Computed values

| Compound | experiment | Method | Remark | Result |
|---|---|---|---|---|
| monolayer PdSe2 on Ga(010) | - | r²SCAN+rVV10 | the sheet didn't stay whole | unrelaxed work of adhesion 2.213 J/m²; monolayer–substrate separation 1.906 Å; work function Φ of the contact 4.803 eV; vacuum level shift on adding the 2D layer 0.291 eV |
| crystalline Ir₃Ta in contact with hafnium silicate, with 7 interfacial O atoms per nm² | - | r2SCAN meta-GGA | a learned potential made the glass; this method failed its lab check | EWF 5.560 eV |
| crystalline MoZr in contact with hafnium oxide, with 7 interfacial O atoms per nm² | - | r²SCAN with HSE06 band edges | a learned potential made the glass; doubtful | p-type barrier height 4.488 eV |
| Pt₃Sn(111)/lithium chloride (110) interface | - | r²SCAN+rVV10 | this method failed a lab check: a work of adhesion's change between two substrates | interfacial cleavage energy 0.56 J/m²; W_ad (capped at 2γ_metal) 0.56 J/m²; equilibrium contact angle 132 ° |
| Sr₀.₇Si₀.₃O₀.₇₉N₀.₃₄/gallium nitride | - | dielectric-dependent PBE0 | a learned potential made the glass | calculated E_g of the dielectric 3.951 eV |
| P63/m Si3N4(0001) on I4/mmm WSi2(110) | - | r²SCAN+rVV10 | this method missed its lab check | out-of-plane static dielectric constant of the film material (bulk value) 7.77; electronic contribution to the film material's bulk dielectric constant along the normal 4.09 |
| Pt₃In in contact with zirconia | - | r2SCAN meta-GGA | a learned potential made the glass | Φ_m,vac (separated metal slab) 4.781 eV; unrelaxed W_sep 1.264 J/m² |
| cobalt(101̄0) contact to 1L-SnS₂ | - | r²SCAN+rVV10 | the sheet didn't stay whole | unrelaxed work of adhesion 5.551 J/m²; monolayer–substrate separation 1.368 Å; work function Φ of the contact 4.802 eV; vacuum level shift on adding the 2D layer 1.079 eV |
| Pm3̄m cobalt aluminide (110) on a R3̄m B₁₃C₂(011̄2) substrate | - | r²SCAN+rVV10 | - | work of separation (WoS) 3.68 J/m²; minimum distance across the interface d_min 1.93 Å; work function of CoAl minus that of B₁₃C₂ -0.26 eV |
| MgCu₂ contact to c-BN(110) | - | r2SCAN meta-GGA | - | γ_int 3.65 J/m² |
| Ti₃Cu₄ contact to cadmium sulfide (0001̄) | - | r2SCAN meta-GGA | - | γ_int -0.91 J/m² |
| R-3 MgTiO3(0001) on R-3c Ga2O3(0001) | - | r²SCAN+rVV10 with HSE06 band edges | - | barrier height for holes going from MgTiO₃ to Ga₂O₃ -0.75 eV; barrier height for electrons going from Ga₂O₃ to MgTiO₃ -0.12 eV |
| I4/mmm titanium trialuminide (001)/I4̄2d magnesium silicon arsenide (101) Schottky contact | - | r²SCAN+rVV10 with HSE06 band edges | this method failed a lab check: a barrier's change between two metals on one substrate | n-type barrier height 0.79 eV; p-type barrier height 0.97 eV |
| Al₀.₅B₀.₅O₀.₃₃N₀.₇₈/4H-SiC | - | r2SCAN meta-GGA | a learned potential made the glass | volumetric mass density of the gate dielectric 2.506 g/cm3; optical dielectric constant of the insulator 3.417 |
| I4̄2d copper gallium diselenide (110)/Fd3̄m germanium(110) heterojunction | the interface of Ge with CuGaSe2: valence band offset 0.62 eV (Ge's edge is the higher, amorphous Ge on fractured CuGaSe2, photoemission) | r²SCAN+rVV10 | - | barrier height for holes going from CuGaSe₂ to Ge -0.48 eV |
| ZnTe/Cd0.75Mg0.25Se0.9375Te0.0625 on ZnTe(001) | - | HSE06 with spin–orbit coupling | - | barrier height for electrons going from ZnTe to Cd₀.₇₅Mg₀.₂₅Se₀.₉₃₇₅Te₀.₀₆₂₅ -1.103 eV; barrier height for holes going from ZnTe to Cd₀.₇₅Mg₀.₂₅Se₀.₉₃₇₅Te₀.₀₆₂₅ 0.866 eV; calculated band gap of ZnTe 1.989 eV; calculated band gap of Cd₀.₇₅Mg₀.₂₅Se₀.₉₃₇₅Te₀.₀₆₂₅ 1.752 eV |
| niobium monosulfide contact to silicon(110) | - | r²SCAN with HSE06 band edges | this method failed its lab check | n-type barrier height 0.09 eV; p-type barrier height 1.03 eV |
| R3̄m PtCoO₂(0001) on a Pnna GeAsSe(001) substrate | - | r²SCAN+rVV10 | this method failed a lab check: work of separation | work of separation (WoS) 2.82 J/m² |
| Fd3̄m calcium pyroniobate (110) on a Pnma germanium selenide (001) substrate | - | r²SCAN+rVV10 | - | work of separation (WoS) 0.69 J/m²; minimum distance across the interface d_min 1.80 Å |
| P-6m2 MoP(0001) on Cm ScAl3N4(010) [wurtzite (11-20)] | - | r²SCAN+rVV10 | - | minimum distance across the interface d_min 1.98 Å; interface dipole 0.96 eV |
| yttrium dihydride contact to aluminum nitride (0001) | - | r²SCAN with HSE06 band edges | this method failed its lab check | n-type barrier height 1.41 eV; p-type barrier height 4.20 eV |
| Si₀.₈Al₀.₂O₁.₉/InGaAs₂ | - | r²SCAN with hybrid band edges | a learned potential made the glass; this method failed its lab check | barrier height for electrons going from InGaAs₂ to Si₀.₈Al₀.₂O₁.₉ 4.375 eV; barrier height for holes going from InGaAs₂ to Si₀.₈Al₀.₂O₁.₉ 4.082 eV |
| La₀.₅Ta₀.₅O₁.₂₂N₀.₅₂/gallium nitride | - | r²SCAN with hybrid band edges | a learned potential made the glass | barrier height for holes going from GaN to La₀.₅Ta₀.₅O₁.₂₂N₀.₅₂ -0.004 eV |
| HfGe contact to diamond(100) | - | r²SCAN with HSE06 band edges | this method failed its lab check | n-type barrier height 3.64 eV; p-type barrier height 1.65 eV |
| β-AlGa₀.₅In₀.₅O₃/β-Ga₁.₇₅Al₀.₂₅O₃ heterojunction on a (010) β-Ga₂O₃ substrate | - | a dielectric-dependent hybrid with spin–orbit coupling | this method failed a lab check: barrier for holes | barrier height for holes going from β-AlGa0.5In0.5O3 to β-Ga1.75Al0.25O3 -0.090 eV |
| P4̄m2 HgCdTe₂(112) [zincblende (110)]/P4₂/nmc zirconia(100) heterojunction | - | r²SCAN+rVV10 with HSE06 band edges | - | barrier height for holes going from HgCdTe₂ to ZrO₂ 3.13 eV; barrier height for electrons going from ZrO₂ to HgCdTe₂ -2.13 eV |
| nickel diarsenide contact to 3C-SiC(100) | - | r2SCAN meta-GGA | - | γ_int 1.57 J/m² |
| amorphous Ba2Ga2O5 on 4H-SiC | - | r²SCAN with hybrid band edges | a learned potential made the glass; this method failed a lab check: barrier for electrons | barrier height for electrons going from 4H-SiC to Ba₂Ga₂O₅ 0.011 eV |
| erbium monosilicide contact to AlGaN₂(101̄0) | - | r²SCAN with HSE06 band edges | this method failed its lab check; 4f levels left out | n-type barrier height 2.01 eV; p-type barrier height 2.17 eV |
| zirconium contact to H-terminated diamond(100) | - | r²SCAN with HSE06 band edges | this method failed its lab check | n-type barrier height 4.06 eV; p-type barrier height 1.24 eV |
| R3m molybdenum disulfide (0001)/Pmc2₁ AlInN₂(010) [wurtzite (10-10)] heterojunction | - | r²SCAN+rVV10 with HSE06 band edges | - | barrier height for holes going from MoS₂ to AlInN₂ 0.13 eV; barrier height for electrons going from AlInN₂ to MoS₂ -0.97 eV |
| PtSTe/molybdenum ditelluride vdW heterojunction | - | HSE06 with r²SCAN's spin-orbit shift | - | calculated band gap of MoTe₂ 1.367 eV; calculated band gap of PtSTe 1.230 eV |